DFT results

With r2SCAN+rVV10, we obtain for W(NtBu)2(NMe2)2 adsorbed on bare Ta(110) (coverage 0.81 per nm², intact) (remark: at best metastable, as a reacted form is lower in r2SCAN+rVV10) a shortest W_ads–Ta_surf bond distance of 2.69 Å, a shortest N_ads–Ta_surf bond distance of 2.00 Å, a largest Δr(W–N) upon adsorption of 0.286 Å, a largest Δr(C–N) upon adsorption of 0.051 Å and a largest Δr(C–H) upon adsorption of 0.013 Å.